Calculated properties

Formula	Symmetry	Case	Theory	Remark	Result
decomposition of surface-bound CO into carbon and O adatoms on Rh(211)	-	-	harmonic transition-state theory on r2SCAN+rVV10//rev-vdW-DF2	the same calculation in rev-vdW-DF2 missed its lab check on barriers; the slab's lower magnetic state isn't used	lg(k_fwd/s⁻¹) at 200 °C -5.5; lg(k_fwd/s⁻¹) at 300 °C -2.5; lg(k_fwd/s⁻¹) at 400 °C -0.4; log10 of the site-normalized backward rate constant in s⁻¹ at unit coverages, 300 °C 1.0; log10 of the reactive sticking coefficient at 300 °C 0.0
amorphous InGaZnO4	-	O atom (bonded to 2 In, 1 Ga and 1 Zn; 3.68 Å from the defect) at interstitial H (charge -1; as H on metal; nearest metals Zn at 1.7 Å, Ga at 1.8 Å, Zn at 2.7 Å, Ga at 2.9 Å and Zn at 3.0 Å)	LAK on r2SCAN geometries	such values missed their lab check; a learned potential made the glass; usually not the lowest form at this charge	¹⁷O NMR quadrupolar coupling parameter C_Q 3.27 MHz
clean Si0.5Ge0.5(001)-2×1	-	band of the umbrella of SiH3 bonded to Si (one mode per cell) at the reacting site after the step SiH4(g) → SiH3* + H* (at the two atoms of one dimer (bare Si and bare Si)), 2.5 nm² cell	rev-vdW-DF2	the product may have lower forms	vibrational frequency in the harmonic approximation 830 cm^-1
one Cu atom on free-standing monolayer 1H-NbS2 with one S vacancy in the upper face	-	where it lands from above	rev-vdW-DF2	the same calculation in r2SCAN+rVV10 missed its lab check	height above the mid-plane of the sheet 1.71 Å
gas-phase dissociative electron attachment e⁻ + GeH2MeCl → GeH2Me⁻ + Cl	-	-	B2GP-PLYP-D3(BJ)//ωB97X-D3(BJ)	not checked against measurements	0 K thermochemical limit for the reaction 2.91 eV
hydroxylated α-cristobalite SiO2(101) with 4.9 single silanols per nm²	-	reaction O-AlMe2* + N2H4 → O-AlMe(NHNH2)* + CH4 (co-reactant's ligand exchange; following O-H* + AlMe3 → O-AlMe2* + CH4; the grafted Al is bonded to one O and one OH of the surface), 1.63 nm² cell	r2SCAN+rVV10	-	ZPE(TS) − ZPE(adsorbed state) -0.11 eV; ZPE correction to the transition state energy, referenced to the separated reactants -0.06 eV; ZPE contribution to the adsorption energy of the precursor state before reaction 0.04 eV
gas-phase reaction WO2I2 + NH3 → WO2I(NH2) + HI	-	-	ωB97M-V//PBE0-D3(BJ)	not checked against measurements	ΔH_298K for the reaction 23.2 kJ mol⁻¹; reaction Gibbs free energy at 298 K and 1 bar 23 kJ mol⁻¹; reaction Gibbs free energy at 500 K and 1 bar 21 kJ mol⁻¹; reaction Gibbs free energy at 700 K and 1 bar 18 kJ mol⁻¹
the gas-phase dissociative ionization e⁻ + CrO2(NH2)2 → CrO2(NH2) + NH2⁺ + 2 e⁻	-	-	ωB97M-V//ωB97X-D3(BJ)	not checked against measurements; unsure, as CCSD(T) disagrees; the double hybrid and the other functionals disagree; a structure keeps a stray imaginary mode	0 K thermochemical limit for the reaction 13.59 eV
elementary step CH3* → CH2* + H* at the Al/Rh-terminated (110) surface of RhAl	-	-	optB88-vdW//rev-vdW-DF2	not checked against measurements	Δ_rE for separately adsorbed species 0.32 eV
AlN	P63mc	ordered alloy with boron at a site fraction x = 1/6 on the aluminum sublattice, wurtzite structure, neutral Al5BN6 cell of symmetry P31m, in shear on (10-10) along [-12-10], other stresses relaxed	HSE06 on r2SCAN geometries	on a coarse k-mesh that may miss the band edges	E_g at the highest stress reached in r2SCAN (highest filled to lowest empty state, 0 if the impurity supplies carriers) 4.98 eV
NiSi	Pnma	freestanding 1.17 nm thick membrane with (010) surface orientation, made, 7 atomic layers	DFT-r2SCAN	-	N(E_F) 0.314 states/(eV atom)
MoNi3	Pmmn	r2SCAN structure, axes a < c < b	DFT-r2SCAN	-	ballistic conductance per unit area across the (111) plane 0.692 ×10¹⁵ S/m²
clean monoclinic HfO2(-111) surface	-	etch step *HfCl + HCl(g) → *HfCl-Cl + H (on 1 O) (HCl splitting its H-Cl bond; once the site has reacted with 1 HCl), 1.31 nm² cell	ωB97M-V//r2SCAN+rVV10	not checked against measurements; a higher saddle may lie on the way; a lower path may exist; other bonds change too; the product isn't quite the equation's; the saddle covers only a later part of the step; the saddle covers only part of the step	reverse activation barrier, E_a,rev 0.29 eV
hydroxyl-covered α-Al2O3(0001) surface bearing 15.3 bridging OH groups nm⁻²	-	reaction O-H* + O-AlCl2* → (O)2AlCl* + HCl (later ligand exchange; following O-H* + AlCl3 → O-AlCl2* + HCl; the grafted Al is bonded to one O and two OH of the surface), 1.37 nm² cell	RPBE//r2SCAN+rVV10	not checked against measurements	ΔE_rxn (separated products) 0.33 eV; energy of reaction to the separated products, best of the sites examined 0.27 eV; energy of reaction to the adsorbed products (desorption not included) 0.35 eV; energy needed to release the adsorbed product into the gas phase -0.03 eV
gaseous Hthd⁺	-	doublet, cation of: 2,2,6,6-tetramethyl-3,5-heptanedione (enol)	ωB97X-D3(BJ)	-	zero-point vibrational energy 7.948 eV
Si-N bond-breaking reaction in wet etching of silicon nitride (modeled as a Si(NH2)2F-NHSiH3 cluster) by aqueous OH⁻ with N(CH3)4⁺	-	3 further explicit waters, etchant at 1 mol/L, its parts already together, associative path	ωB97M-V/SMD//B3LYP-D4	this method missed its lab check; the change with temperature is unreliable; probably overstates the barrier, as another protonated group would leave first; ωB97M-V's Si-N barriers are far below those from measured etch rates	activation free energy at 80 °C (largest rise from the reactants or any earlier minimum, on or off the pathway) 53.0 kJ mol⁻¹; per-bond log10 TST rate (rate in s⁻¹) for 1 M preassociated etchant at T = 80 °C 5.0